Computed values

crystal & symmetry & system & method & ⁷³Ge quadrupolar coupling constant [MHz] & integrated spin magnetization in the atom's Voronoi volume [electrons] \\
\hline
rutile germanium oxide & No. 136 & pair made of hydrogen at an interstitial site and a germanium vacancy, charge -2, spin 1/2, about Cs symmetry, nucleus: Ge with 6 O at 1.77 to 1.96 Å, 4.34 Å from the atom with the most spin & r²SCAN on HSE06 geometries & 19.8 & -0.001 \\